Computed values

Crystal & Case & Functional & Remark & Result \\
\hline
decomposition of CH$_2$NH$_2$* into CHNH$_2$* and H* over Si/Ti-terminated TiSi$_2$(131) in the C54 phase (lattice constants ordered a < b < c) & - & RPBE//rev-vdW-DF2 & not checked against measurements & reaction energy for separately adsorbed reactants and products 0.33 eV \\
stepped (000$\bar{1}$) surface of 4H-SiC (bilayer step height), all other surface sites capped by H & reaction SiH2Cl2(g) → SiH2Cl* + Cl* (dissociative adsorption) at two neighbouring atoms of a step's edge (bare Si and bare Si), 2.62 nm² cell & ωB97M-V//r2SCAN+rVV10 & not checked against measurements; a structure isn't fully relaxed; its electronic state is in doubt & reaction energy relative to the separated reactants -3.67 eV \\